When LiLa(CN₂)₂ (P2₁/m) is calculated with r2SCAN meta-GGA, the shear modulus is 27.9 GPa and the Young's modulus is 75 GPa.